First-principles data

compound  symmetry  theory  total magnetic moment per atom [μB/atom]
Sc3CuSe  C2/m  DFT-r2SCAN  0.00
triclinic C10H11Cl4CuN3  P-1  r2SCAN+rVV10  0.00
tetragonal As4AuIr3La2  P-4m2  DFT-r2SCAN  0.02
BaCuCrS3  Cmcm  DFT-r2SCAN  0.50
GdBiO3  R-3  DFT-r2SCAN  0.00
hexagonal TcBr3 (technetium tribromide)  P63/mcm  r2SCAN+rVV10  0.00
monoclinic Cu2FeLa6  P21/c  DFT-r2SCAN  0.00
monoclinic AcAl2CrO6  C2/c  r2SCAN+U  0.30
monoclinic CsI6MgV  C2  r2SCAN+U+rVV10  0.22
hexagonal Co3Ru  P-6m2  DFT-r2SCAN  0.00
monoclinic F6Hg3Te2V  C2/m  r2SCAN+U  0.08
triclinic CaCuF8Hg2  P-1  DFT-r2SCAN  0.08